DFT results

At the r2SCAN level, Rh4Zn3Si [I4/mmm] shows a calculated band-gap energy of 0.00 eV.
According to HSE06, copper(II) triflate (CuC2S2O6F6) [P-1] has a calculated band-gap energy of 4.09 eV.
At the HSE06 level, Rb2BeTe2 [Ibam] shows a calculated band-gap energy of 3.27 eV.
According to r2SCAN, HfNbSi [I4/mmm] has a calculated band-gap energy of 0.00 eV.
According to r2SCAN, RaTa2O6 [Pbam] has a calculated band-gap energy of 3.32 eV.
At the GW (G0W0@r2SCAN) level, MgAl4O7 [C2/c] shows a calculated band-gap energy of 7.77 eV.
According to HSE06, Au9Ga2Bi [P6/mmm] has a calculated band-gap energy of 0.00 eV.
According to HSE06, silver bismuth telluride (AgBiTe2) [R-3m] has a calculated band-gap energy of 0.29 eV. Experimentally, AgBiTe2 (rocksalt (B1), Fm-3m) has a band gap of 0.3 eV.
According to HSE06, rubidium dichloroiodide (RbICl2) [R-3m] has a calculated band-gap energy of 3.11 eV.
At the HSE06 level, SrZnOTe [Cmc21] shows a calculated band-gap energy of 2.84 eV.
At the r2SCAN level, ScRhAuZn [I-4m2] shows a calculated band-gap energy of 0.00 eV.
At the HSE06 level, Cu5AgAu6 [Immm] shows a calculated band-gap energy of 0.00 eV.
According to HSE06, TlNiInBr6 [P312] has a calculated band-gap energy of 3.02 eV.
According to HSE06, K3NpO2F5 [I4_1/a] has a calculated band-gap energy of 3.99 eV.
According to r2SCAN+rVV10, tetrathallium mercury hexaiodide (Tl4HgI6) [P4/mnc] has a calculated band-gap energy of 1.31 eV.
At the r2SCAN level, CrNi7 [P4/mmm] shows a calculated band-gap energy of 0.00 eV.